Computed values

fluorine-on-oxygen substitutional defect in amorphous indium-gallium-zinc oxide (In:Ga:Zn molar ratio of 2:1:1), oxygen site, original nearest neighbors: Zn 1.94 Å, In 2.12 Å, In 2.14 Å, In 2.19 Å
functional: DD-PBE0
remark: a learned potential made the glass; not checked against measurements; one site in one model
Fermi level, counted upwards from the conduction band minimum, at which the ion takes two electrons and parts into a neutral O vacancy and a distant ion (charge +1): 0.29 eV

chlorine-on-oxygen substitutional defect in InGaZnO$_4$ (amorphous, low density, 5.53 g/cm³), O site with Ga–O = 1.86 Å, Zn–O = 1.96 Å and In–O = 2.11 Å before defect formation
functional: HISS
remark: a learned potential made the glass; not checked against measurements; one site in one model
Fermi level, counted upwards from the conduction band minimum, at which the ion takes two electrons and parts into a neutral O vacancy and a distant ion (charge +1): 0.43 eV

F on O's site in amorphous In-Zn oxide (In:Zn = 1:2), at an O site originally bonded to Zn at 1.96 Å, Zn at 2.03 Å, In at 2.06 Å, In at 2.46 Å
functional: HISS
remark: a learned potential made the glass; not checked against measurements; one site in one model
Fermi level, counted upwards from the conduction band minimum, at which the ion takes two electrons and parts into a neutral O vacancy and a distant ion (charge +1): 0.50 eV